At the MACE-MPA-0 (machine-learned potential) level, InAl3N2As2 (P3m1) (remark: doubtful: the cell and its end members may not have kept one structure) shows an E_mix (ref. Al2NAs and In2NAs, both P3m1) of 29.09 meV/atom.